First-principles data

| crystal | space group | functional | volume [Å^3/atom] |
|---|---|---|---|
| AlGa3N3P | No. 160 | r2SCAN | 13 |